Simulation summary

According to DFT (LDA), C substituting for N (next to 1 Ge and 3 Si) in GeSi2N4 in Imma (1 in 16) (remark: doubtful: it includes the strain energy of another functional's geometry) has a substitution energy of 4.38 eV.
At the DFT (LDA) level, Ca_Y in α-C2Y (1/8 substitution) (remark: doubtful: it includes the strain energy of another functional's geometry) shows a substitution energy of 0.99 eV.
At the DFT (LDA) level, Bi_Pt in RhPtO4 (rhodium platinum oxide) in Cmmm, orthorhombic (1/4 substitution) (remark: doubtful: it includes the strain energy of another functional's geometry) shows a substitution energy of 0.20 eV.
According to DFT-PBE, In substituting for Cd (site 2 of 3) in Cd3HgZn2S6 in Cm (1 in 9) has a substitution energy of 0.73 eV.
According to PBE+D3(BJ), Sb_Te in ordered GaTe0.25Se0.75 in P3m1, trigonal (1/4 substitution) has a substitution energy of 1.06 eV.
At the PBE+D3 level, N_C in CGeSi2 in P63mc, hexagonal (1/8 substitution) (remark: doubtful: it includes the strain energy of another functional's geometry) shows a substitution energy of -0.13 eV.
According to DFT-PBEsol, Te_Se (site 2 of 3) in ordered CdS0.25Se0.75 in P3m1, trigonal (1/12 substitution) has a substitution energy of 0.51 eV.
According to r2SCAN+D3(BJ), Ag_Zn (site 4 of 4) in ordered Mg0.375Zn0.625O in Cm, monoclinic (1/10 substitution) has a substitution energy of 4.29 eV.
At the PET-OMat-S (machine-learned potential) level, Si substituting for Al (site 1 of 2) in Ga3Al2N5 in Cm (1 in 6) shows a substitution energy of 0.86 eV.
At the DFT-PBEsol level, P_Se in Cu2ZnSnSe4 (copper zinc tin selenide) in I-42m, tetragonal (1/16 substitution) shows a substitution energy of 0.74 eV.
At the MACE-MPA-0 (machine-learned potential) level, Mo_W in C11b Si2W ((001)-oriented, in-plane biaxial strain of -1.2%, 1 of 9 sites doped) shows a substitution energy of -0.43 eV.
At the RPBE level, Si_Al (site 3 of 5) in InAl5N6 (indium aluminum nitride) in P3m1, trigonal (1/20 substitution) (remark: doubtful: it includes the strain energy of another functional's geometry) shows a substitution energy of 2.07 eV.